Calculated properties

BaSSe [Cmcm] by PET-OMat-S+D3(BJ) (machine-learned potential) => lowest Γ-point phonon frequency excluding acoustic modes (imaginary reported as negative) 11.58 cm⁻¹
Ca3Zn2Si4 [C2/m], (001) surface, 16.2 Å film by r2SCAN => surface energy γ 1.1 J/m2
Mn3Co2, (001) film, about 9 Å thick ({11-21} on the underlying hexagonal axes), with Fe for the outermost Co by PBEsol (remark: doubtful) => density of states within about 0.2 eV of the Fermi energy 1.295 states/eV per atom, spin polarisation in the vicinity of the Fermi level 0.43 %, largest on-site spin moment 2.836 μB
AsHf₂NiP [P6₃/mmc], Ag atom occupying a Ni lattice site, on 1 of 6 sublattice sites by PBEsol => density of states within about 0.4 eV of the Fermi energy 0.286 states/eV per atom
La₂Pd₃Zn₆ [P-62m] by PBEsol => volume per atom 19 Å3/atom
MoN₄Sc₃ [P2/c], (010) surface plane, 12.4-Å-thick slab by r2SCAN => mean distance to the closest neighbouring atom 2.126 angstrom, film thickness t from the outermost nuclear positions 10.69 angstrom, smallest interatomic separation 2.036 angstrom
Au₂F₈Sn [P-1], sheet, number of layers: 2 by r2SCAN+D3(BJ) => ionization energy 9.2 eV
monoclinic europous iodide by TM => largest on-site spin moment 6.581 μB
CGe₃Si₂ [I-4m2], (100) surface plane, slab thickness 5.5 Å, H-passivated by PBEsol => CBM depth below vacuum 3.7 eV
Hf₃Mg₃Zr [P6₃/m], neutral Zr vacancy defect, 28-atom supercell, referenced to the pure elements by r2SCAN => energy of formation 2.8 eV
In₂O₆SnSr [R-3] by r2SCAN+rVV10 => volume per atom 15 Å3/atom
BiMgRb [P4/nmm], (100) surface plane, 12.4-Å-thick slab by WC => CBM depth below vacuum 3.0 eV